{"formula": "YSn3/InGaAs2 (001) metal-semiconductor junction", "xc": "DFT-r2SCAN", "γ_int [J m-2]": -0.23}
{"formula": "Ru/6H-SiC (0001) metal-semiconductor junction", "xc": "DFT-r2SCAN", "γ_int [J m-2]": 1.45}